## BaMgIn3, (100) film, about 7 Å thick, with Al for the outermost In
PBEsol results
average nearest-neighbor distance: 2.947 Å
vertical height h between the lowest and highest atoms: 4.799 Å
separation between a replacement atom and the closest atom in the rest of the thin film: 2.772 Å

## Pd4Au4Ag(1 0 0) (I4/mmm, No. 139), 16.9 Å thick film
mBEEF results
electronic density of states near the Fermi level (within about 0.2 eV): 0.698 states/eV per atom

## HfNbZr2Ti4As4 (Amm2, No. 38)
LDA (VWN) results
electronic density of states near the Fermi level (within about 0.4 eV): 0.654 states/eV per atom

## Sc3N2 (R-3m, No. 166), sulfur at the nitrogen position (S_N), substitution level 1/14
r2SCAN results
electronic density of states near the Fermi level (within about 0.4 eV): 0.575 states/eV per atom